DFT results

crystal & symmetry & system & theory & remark & result \\
\hline
monoclinic HfO2 & - & Hf_i defect, overall spin moment 1 μB when the defect charge is +1, 0 μB when it is 0, metastable arrangement when it is +1 & HSE06 + one-dimensional multiphonon theory & near or past the s-wave limit, so it only shows fast capture; depends on where the coupling is taken; such values missed their lab check badly, and real capture can be far faster & electron capture cross section by direct multiphonon emission at 300 K for the defect in charge state +1 5.2e-14 cm²; electron capture cross section by direct multiphonon emission at 150 K for the defect in charge state +1 7.5e-14 cm²; electron capture cross section by direct multiphonon emission at 450 K for the defect in charge state +1 4.4e-14 cm²; C_n (300 K, direct multiphonon capture, defect charge q = +1 before capture) 4.8e-07 cm³/s; apparent activation energy for thermally activated electron capture, from σ_n(T) near 300 K, capture at charge +1 -0.01 eV \\
InGaZnO4 & P2/m & interstitial H next to interstitial O, with its cations ordered, net spin 1 μB at charge 0 and 0 μB at charge -1 & DD-r²SCAN + one-dimensional multiphonon theory with HSE06 coupling & one charge is never the lowest (negative U); the carrier changes its orbital on the way; from an extrapolated curve; near or past the s-wave limit, so it only shows fast capture; such values missed their lab check badly, and real capture can be far faster & direct MPE hole capture cross section at 300 K (initial charge -1) 5.2e-14 cm² \\